Task: estimate the DFT-r2SCAN result for orthorhombic indium [Fmmm].
Answer: states at the Fermi level per eV per atom of its element (In 5s) 0.10 and states at the Fermi level per eV per atom of its element (In 5p) 0.34

Q: What does r²SCAN+rVV10 give for monoclinic Cs3TlCe2Se6 [C2/m]?
A: The hole mass (at 18° from [10−1]) is 1.5 m_e, the hole mass (along b) is 3.5 m_e and the hole mass (at 12° from [101]) is 8.8 m_e.